{"formula": "V2PbSrBaO8", "sg": "R3m, #160", "xc": "r²SCAN", "E_f [eV atom⁻¹]": -2.80}
{"formula": "Ir3Mn", "sg": "Pm-3m, #221", "xc": "BEEF-vdW", "remark": "doubtful: it includes the strain energy of another functional's geometry", "E_f [eV atom⁻¹]": -0.17}
{"formula": "Co2Rh3Ir3Zr8", "sg": "Cm, #8", "xc": "LDA", "remark": "doubtful: it includes the strain energy of another functional's geometry", "E_f [eV atom⁻¹]": -0.71}
{"formula": "Ce3SnS8", "sg": "Pm-3m", "xc": "r²SCAN", "E_f [eV atom⁻¹]": -1.47}
{"formula": "KScTe4", "sg": "P4/nbm", "xc": "MS2", "remark": "doubtful: it includes the strain energy of another functional's geometry", "E_f [eV atom⁻¹]": -0.93}
{"formula": "Al6FeSi2", "sg": "P-62m, #189", "xc": "HSE", "remark": "doubtful: it includes the strain energy of another functional's geometry", "E_f [eV atom⁻¹]": 0.04}
{"formula": "palladium(II) metaarsenate", "sg": "P-31m, #162", "xc": "r²SCAN", "remark": "doubtful: two programs disagree under PBEsol", "E_f [eV atom⁻¹]": -1.06}
{"formula": "AgCa2", "sg": "I4/mcm, #140", "xc": "GGA-PBEsol", "E_f [eV atom⁻¹]": -0.23}